crystal, space group, system, theory, remark, ΔHf [eV atom⁻¹], measured
MgAgSn, F-43m, -, hybrid DFT (HSE06), doubtful: it includes the strain energy of another functional's geometry, -0.15, -
Rb2NbCl4Br2, I4/mmm, -, vdW-DF-cx, -, -2.02, -
CrRh5 intermetallic, Cm, -, DFT (LDA), doubtful: it includes the strain energy of another functional's geometry, -0.06, -
NbSn3S8 (niobium tin sulfide), P2/m, "2D slab, 1 ML", rVV10, -, -0.54, -
Sc6RhAs2 (scandium rhodium arsenide), P-62m, -, DFT (PBEsol), -, -0.89, -
Nb2Fe, I4/mmm, -, DFT (PBEsol), -, 0.00, -
Zr2Ti2CrN5 (zirconium titanium chromium nitride), I4/mmm, -, DFT (r2SCAN), -, -1.65, -
Hf2Ti5N7 (hafnium titanium nitride), R-3m, -, SCAN+rVV10, doubtful: it includes the strain energy of another functional's geometry, -2.01, -
Mo3TaSe2S4Te2, Cm, -, r²SCAN+D3(BJ), -, -0.82, -
Mg4La2PtAg intermetallic, Amm2, -, r²SCAN+D3(BJ), -, -0.48, -
Pt2Au intermetallic, P-3m1, -, SG4, -, 0.04, -
La6PAs5, C2/m, -, GAM, doubtful: it includes the strain energy of another functional's geometry, -1.07, -
Mo2VReTe8, Pmm2, -, DFT (r2SCAN), doubtful: it includes the strain energy of another functional's geometry, -0.20, -
AgMnSe2 (silver manganese selenide), P-3m1, -, r²SCAN+rVV10, -, -0.53, -
HoAuPb intermetallic, F-43m, -, PET-OMat-S (machine-learned potential), -, -0.67, -
BaPtGaSn2 intermetallic, I4mm, -, PET-MAD-S 1.6 (machine-learned potential), -, -0.76, -
KRb4AuO2Te, P4/mmm, -, DFT (PBEsol), -, -1.04, -
LaPd3Sn intermetallic, Imma, -, DFT (PBEsol), -, -0.68, -
Fe8Si7Ge, R3, -, hybrid DFT (HSE06), doubtful: it includes the strain energy of another functional's geometry, 0.05, -
Sc2O2ClBr, Pmm2, "2D slab, 1 ML", N12, doubtful: it includes the strain energy of another functional's geometry, -2.81, -
Be2Cd5ZnS4Te4, Cm, -, hybrid DFT (HSE06), -, -0.65, -
SrScAs (strontium scandium arsenide), P4/nmm, -, DFT (LDA), doubtful: it includes the strain energy of another functional's geometry, -0.94, -
tungsten disulphide, Pmn21, -, PET-MAD-S 1.6 (machine-learned potential), doubtful: it includes the strain energy of another functional's geometry, -0.80, WS2 (P63/mmc): formation enthalpy -259.41 kJ/mol (298 K)
Zr2HfS2TeSe3, Cm, -, TM, doubtful: it includes the strain energy of another functional's geometry, -1.39, -
BaMo3Se3 (barium molybdenum selenide), P63/m, -, DFT (r2SCAN), -, -0.98, -
Sr4PbS5 (strontium lead sulfide), I4/mmm, -, DFT (PBEsol), -, -1.89, -
Ca2Sb2O2Se3, C2/m, -, SCAN, -, -1.64, -
La2LiO3H, Immm, -, BLYP+D3, doubtful: it includes the strain energy of another functional's geometry, -2.90, -
B2 AlDy, -, -, BEEF-vdW, -, -0.30, -
Hf2NbGe (hafnium niobium germanide), P4/mmm, -, vdW-DF3-opt2, doubtful: it includes the strain energy of another functional's geometry, -0.36, -
Mg4Pt2AgPd5 intermetallic, C2/m, -, hybrid DFT (HSE06), doubtful: it includes the strain energy of another functional's geometry, -0.67, -
pyrite-type SnN2, -, -, optB86b-vdW, doubtful: it includes the strain energy of another functional's geometry, 0.23, -